Simulation summary

| compound | system | functional | remark | result |
|---|---|---|---|---|
| a free-standing (011) film of 8 cation layers cut from polar orthorhombic (Pca21) Hf0.5Zr0.5O2 | polar axis c, Hf and Zr in alternate planes, with 1 × (O replaced by N on the positive face and O replaced by F on the negative face) per 37 Å² cell | HSE06 on r²SCAN+rVV10 geometries | not checked against measurements; the k-mesh can miss a band edge | electron affinity (from the bulk band edge, polarization's positive face) 1.38 eV; electron affinity (from the bulk band edge, polarization's negative face) 1.51 eV |
| freestanding (111)-oriented HfO2 thin film 4 cation layers thick, cut from the ferroelectric orthorhombic Pca2_1 phase | polar axis c, with 1 × (OH⁻ added on the positive face and H⁺ added on the negative face) per 45 Å² cell | r²SCAN+rVV10 | not checked against measurements; sensitive to the arrangement of H; the k-mesh can miss a band edge | electron affinity (from the bulk band edge, polarization's positive face) 2.05 eV; electron affinity (from the bulk band edge, polarization's negative face) 1.62 eV |
| freestanding ZrO2 membrane with (110) faces and 6 cation layers, derived from the tetragonal P42/nmc polymorph | indexed on a 3.6 × 3.6 × 5.2 Å cell, in-plane lattice relaxed, with areas as cut, bare | HSE06 on r²SCAN+rVV10 geometries | not checked against measurements; the k-mesh can miss a band edge | electron affinity (from the bulk band edge, mean of both faces) 3.24 eV |